Within optB88-vdW//rev-vdW-DF2, CHCHCCH adsorbate on IrSi(011) with Si termination, indexed with axes b < a < c (remark: the same calculation in rev-vdW-DF2 missed its lab check) is found to have a formation energy ΔE_f with respect to gaseous CH4 and H2 of 4.63 eV. an O2_i molecule in a-In-Ga-Zn-O at an In:Ga:Zn atomic ratio of 2:1:2 (at a site beside a void where it rests at charge 0 as a triplet O2 molecule, with O bonded to Zn at 2.35 Å, and O bonded to In at 2.56 Å, Fermi level at the conduction band minimum, against O2 gas) was studied in HSE06 (relaxed in HSE06) (remark: a learned potential made the glass; not checked against measurements, and a related check on crystals missed; without dispersion; one site in one model), where its formation energy of the defect in the 0 charge state equals 1.38 eV, its formation energy of the defect in the -1 charge state equals 0.78 eV and its formation energy of the defect in the -2 charge state equals 0.34 eV. Within r2SCAN+rVV10//rev-vdW-DF2, CH2CCH adsorbed on Si/Ti-terminated C54-TiSi2(131) (axes a < b < c) (remark: the same calculation in rev-vdW-DF2 missed its lab check) is found to have a formation energy ΔE_f with respect to gaseous CH4 and H2 of 2.78 eV. Within optB88-vdW//rev-vdW-DF2, Zn(acac) adsorbed on Cu(111) (acac: acetylacetonate) (remark: the same calculation in rev-vdW-DF2 missed its lab check) is found to have a formation energy taking Zn(s), CH4(g), H2O(g) and H2(g) as the reference states of 3.96 eV.